{"formula": "Ta4WMn (001)", "sg": "P4/mmm, no. 123", "case": "outermost layer Ta, subsurface Mn and, on the other side, outermost layer Ta, subsurface W", "xc": "r²SCAN", "mean surface energy [J/m²]": 3.16, "mean tensile surface stress averaged over directions [N/m]": 3.1}
{"formula": "Mg2SeBr2", "sg": "R-3m, no. 166", "xc": "r²SCAN+rVV10", "exfoliation energy [meV/Å²]": 12.8, "exfoliation energy [meV/atom]": 33, "layer ionisation energy [eV]": 6.58, "layer electron affinity [eV]": 2.78}
{"formula": "Ag2Zr(SeO3)2F2", "sg": "Cmce, no. 64", "case": "Cl incorporated on the O sublattice, site 8f at 0 0.24 0.92, in equilibrium with the phases into which the crystal would decompose", "xc": "r²SCAN with HSE06 band edges", "formation energy with Fermi level in mid gap [eV]": 1.22}
{"formula": "zinc-blende GaP", "case": "Cd incorporated on the Ga sublattice next to the Ga vacancy", "xc": "HSE06", "remark": "Cd_Ga–v_Ga can rearrange into a lower defect; v_Ga can rearrange into a lower defect", "binding energy (positive if they attract) (Cd_Ga(-1) + v_Ga(-1) → Cd_Ga–v_Ga(-2)) [eV]": 0.26, "binding energy (positive if they attract) (Cd_Ga(-1) + v_Ga(-2) → Cd_Ga–v_Ga(-3)) [eV]": -0.33, "binding energy (positive if they attract) (Cd_Ga(-1) + v_Ga(-3) → Cd_Ga–v_Ga(-4)) [eV]": -0.91}
{"formula": "CdS", "sg": "P63mc, no. 186", "case": "Cd vacancy, site 2b at 1/3 2/3 0.25, in the growth that favours it most", "xc": "r²SCAN+rVV10 with HSE06 band edges", "remark": "further charges may be stable", "formation energy with Fermi level in mid gap [eV]": 2.21}
{"formula": "Ag3AuSe2", "sg": "I4132", "case": "interstitial Au, in the growth that favours it most", "xc": "r²SCAN with HSE06 band edges", "formation energy with Fermi level in mid gap [eV]": 0.77}
{"formula": "Ho2FeC4", "sg": "Ibam", "case": "(010) surface, ending in Ho over C", "xc": "r²SCAN", "surface energy [J/m2]": 1.01}
{"formula": "LaPd2Al2 (103)", "sg": "P4/nmm, no. 129", "case": "outermost layer PdAl, subsurface PdAl and 2 La", "xc": "r²SCAN", "outer atoms move out from slab middle (Pd) [Å]": -0.17, "outer atoms move out from slab middle (Al) [Å]": -0.32}
{"formula": "NiNb2O6 (010)", "sg": "Pbcn, no. 60", "case": "outermost layer 6 O, subsurface Ni", "xc": "r²SCAN+U", "filled surface states above valence top [eV]": 0.15, "tensile surface stress averaged over directions [N/m]": -0.8}
{"formula": "ilmenite-type CaSnO3", "case": "O self-interstitial", "xc": "HSE06", "remark": "further charges may be stable", "transition level above valence band (0/-2) [eV]": 3.42, "transition level below conduction band (0/-2) [eV]": 1.38}
{"formula": "GaVO3 (0001)", "sg": "P63/mmc, no. 194", "case": "outermost layer a half layer of GaO, subsurface O, from the bulk band edges", "xc": "HSE06", "electron affinity [eV]": 3.54}
{"formula": "K2Co(HPO3)2·2H2O (100)", "sg": "C2/m, no. 12", "case": "outermost layer H, subsurface K", "xc": "r²SCAN+U", "surface energy [J/m2]": 0.25}
{"formula": "orthorhombic YAlO3 (001)", "case": "outermost layer 2 O, subsurface O, from the bulk band edges", "xc": "r²SCAN", "ionization energy [eV]": 6.81}
{"formula": "Zn3GaAlSe6", "sg": "R3", "case": "(11-20) surface, ending in Se (out of Zn2Se3) over Zn, from the bulk band edges", "xc": "r²SCAN", "ionization energy [eV]": 6.03}
{"formula": "3C-SiC", "sg": "F-43m, no. 216", "case": "Al incorporated on the Si sublattice", "xc": "DD-RSH-CAM", "transition level above valence band (0/-1) [eV]": 0.18, "transition level below conduction band (0/-1) [eV]": 2.28, "experimental value": "SiC (3C, F-43m): defect level above the valence band 200 meV, or 0.2 eV (for Al, acceptor, approximate value, Hall effect); SiC (β, F-43m): defect level above the valence band 200 meV, or 0.2 eV (for Al, acceptor)"}
{"formula": "PbAl2O4 (120)", "sg": "Ama2, no. 40", "case": "outermost layer a half layer of O, subsurface O and Al, from the bulk band edges", "xc": "HSE06", "ionization energy [eV]": 7.48}
{"formula": "Cu2CdSiSeS3", "sg": "Cm", "case": "P on Si's site", "xc": "r²SCAN with HSE06 band edges", "unpaired electrons (charge +1)": 0.00, "unpaired electrons (charge 0)": 1, "unpaired electrons (charge -1)": 0.00}
{"formula": "BaBAsS4 (001)", "sg": "Pnma, no. 62", "case": "outermost layer Ba, subsurface 2 S, from the bulk band edges", "xc": "HSE06", "ionization energy [eV]": 5.34}
{"formula": "RbTmO2", "sg": "R-3m", "case": "interstitial O", "xc": "r²SCAN with HSE06 band edges", "zero phonon line (hole capture at charge -1) [eV]": 3.23, "relaxation energy (hole capture at charge -1) [eV]": 2.56}
{"formula": "LaCuZnP2 (11-20)", "sg": "P3m1, no. 156", "case": "outermost layer LaCuZnP2, subsurface LaCuZnP2, from the bulk band edges", "xc": "r²SCAN", "ionization energy [eV]": 3.65}
{"formula": "low-temperature clinopyroxene LiCrSi2O6 (110)", "case": "outermost layer 2 O, subsurface 2 Cr", "xc": "r²SCAN+U", "moment within spheres of topmost atoms (Cr) [μB]": 2.30}
{"formula": "Zr5Pb3Se", "sg": "P63/mcm", "case": "(0001) surface, ending in half a plane of Zr2Se over Zr3Pb3", "xc": "r²SCAN", "surface energy [J/m2]": 1.26}
{"formula": "LaSi3N5", "sg": "P212121", "case": "La migration by the vacancy mechanism, charge: 3, path: the easiest", "xc": "HSE06 on a learned potential's paths", "migration barrier [eV]": 3.11}
{"formula": "Li2Mg2(SO4)3", "sg": "Pbcn, no. 60", "case": "Zn incorporated on the Li sublattice", "xc": "r²SCAN with HSE06 band edges", "remark": "further charges may be stable", "zero phonon line (hole capture at charge -1) [eV]": 5.20, "relaxation energy (hole capture at charge -1) [eV]": 1.68, "mean phonon energy (hole capture at charge -1) [meV]": 49, "lower bound on the Huang Rhys factor (hole capture at charge -1)": 34.2, "classical barrier to nonradiative capture (hole capture at charge -1) [eV]": 1.84, "emission peak if radiative (hole capture at charge -1) [eV]": 3.52}